(001) orthorhombic ScGe3 surface (Cmcm), 7.6-Å-thick slab / HSE06 / calculated band-gap energy 0.00 eV
rhombohedral Ti5Mo2C7 (R-3m) / vdW-DF3-opt1 / DOS near EF (about ±0.4 eV) 0.294 states/eV per atom
In4Ga3Sb7 (R3), neutral Sb vacancy (site 1 of 3), 28-atom cell / HSE06 / calculated largest spacing between adjacent energy levels near the Fermi level 0.216 eV / calculated HOMO-LUMO gap 0.000 eV
(110) rock salt gadolinium monophosphide surface, 10.0-Å-thick slab / HSE06 / calculated band-gap energy 0.00 eV
tetragonal NaTl2MnCl6 (I4/m), cadmium-for-sodium substitution (Cd_Na), 1 out of 5 / HSE06 / calculated largest spacing between adjacent energy levels near the Fermi level 1.933 eV / calculated HOMO-LUMO gap 0.000 eV / total magnetization of the cell 21 μB / largest local magnetic moment (spin contribution) 4.070 μB
rhombohedral Ba2PI (R-3m), neutral vacant barium site (Va_Ba), cell size N_atoms = 28 / r2SCAN / mean radial displacement of the defect's first coordination shell (positive outward) 0.201 Å / maximum atomic displacement in the host lattice 0.205 Å
tetragonal AuAsO4 (I-4) / HSE06 / stiffness matrix element C44 28.67 GPa / ν (Hill average) 0.222 / longitudinal sound velocity vl (polycrystalline) 3.921 km/s / S-wave velocity of the polycrystalline material 2.344 km/s / Debye temperature from elastic constants 321.3 K
monoclinic Pb2Cd2Sn4TeS7 (Cm) / PBEsol / heat of formation -0.44 eV atom⁻¹